ordered ScCuSTe0.5Se0.5 (Cm) by N12 -> excess enthalpy over a mechanical mixture of C2/m ScCuSSe and C2/m ScCuSTe 10.76 meV/atom